Computed values

FeGa (#123), at the lattice parameters of PtFe by LDA -> D(E) averaged from about 0.4 eV below to about 0.4 eV above EF 1.689 states/eV per atom, maximum atom-resolved spin moment 1.375 μ_B
Ag3Au2 (#166) by r²SCAN -> atomic volume 17 Å³/atom
AuBiTe (#15), at the lattice parameters of AuSbTe by HSE06 -> calculated band gap 0.4 eV
CuRuScSn (#216) by LAK -> E_f -0.3 eV per atom
AsBCaO5 (#152) by SCAN+rVV10 -> calculated band gap 3.8 eV
CoPd3Ru2 (#155) by HSE06 -> calculated band gap 0.0 eV
bromosilane (SiH3Br) (#36) by r²SCAN+D3(BJ) -> effective mass of electrons 0.66 m_e
B2SSbZr4 (#187) by PBEsol -> lowest zone-centre optic mode frequency (negative when imaginary) 88.91 cm⁻¹